Calculated properties

[binary-encounter-Bethe (BEB) theory on Hartree-Fock orbitals with an ωB97M-V threshold] gaseous PHCl, name: chlorohydridophosphorus (remark: this method missed its lab check): peak total electron-impact ionization cross section = 7.13 Å²
[binary-encounter-Bethe (BEB) theory on G0W0 levels//ωB97X-D3(BJ)] gaseous CrOF4, name: tetrafluorooxochromium (remark: not checked against measurements): peak total electron-impact ionization cross section = 9.34 Å², electron energy at the peak of the ionization cross section = 118 eV
[binary-encounter-Bethe (BEB) theory on G0W0 levels//ωB97X-D3(BJ)] gaseous PH2(NHMe), name: (methylamino)phosphine (remark: this method missed its lab check): peak total electron-impact ionization cross section = 10.1 Å²
[binary-encounter-Bethe (BEB) theory on G0W0 levels//ωB97X-D3(BJ)] gaseous RhBr3, name: rhodium tribromide (remark: not checked against measurements; a ground state's spin is unsure): peak total electron-impact ionization cross section = 18.6 Å², electron energy at the peak of the ionization cross section = 66 eV
[binary-encounter-Bethe (BEB) theory on Hartree-Fock orbitals with an ωB97M-V threshold] gaseous InCpCl2, name: dichloro(cyclopentadienyl)indium (remark: this method missed its lab check): peak total electron-impact ionization cross section = 20.0 Å²
[binary-encounter-Bethe (BEB) theory on G0W0 levels//ωB97X-D3(BJ)] gaseous SeMeCl, name: chloro(methyl)selenium (remark: this method missed its lab check): peak total electron-impact ionization cross section = 11.2 Å²
[binary-encounter-Bethe (BEB) theory on G0W0 levels//ωB97X-D3(BJ)] gaseous SiF(NCO), name: fluoro(isocyanato)silicon (remark: this method missed its lab check): peak total electron-impact ionization cross section = 8.50 Å²
[binary-encounter-Bethe (BEB) theory on G0W0 levels//ωB97X-D3(BJ)] gaseous GeMe(vinyl), name: methyl(vinyl)germanium (remark: this method missed its lab check): peak total electron-impact ionization cross section = 12.7 Å²
[binary-encounter-Bethe (BEB) theory on G0W0 levels//ωB97X-D3(BJ)] gaseous TaEtCl2, name: dichloro(ethyl)tantalum (remark: not checked against measurements; a ground state's spin is unsure): peak total electron-impact ionization cross section = 18.7 Å², electron energy at the peak of the ionization cross section = 67 eV
[binary-encounter-Bethe (BEB) theory on Hartree-Fock orbitals with an ωB97M-V threshold] gaseous AsO2Cl, name: chlorodioxoarsenic (remark: this method missed its lab check): peak total electron-impact ionization cross section = 7.95 Å²
[binary-encounter-Bethe (BEB) theory on Hartree-Fock orbitals with an ωB97M-V threshold] gaseous ZnHF, name: fluorohydridozinc (remark: this method missed its lab check): peak total electron-impact ionization cross section = 4.05 Å²
[binary-encounter-Bethe (BEB) theory on Hartree-Fock orbitals with an ωB97M-V threshold] gaseous SbOF3, name: trifluorooxoantimony (remark: this method missed its lab check): peak total electron-impact ionization cross section = 7.18 Å²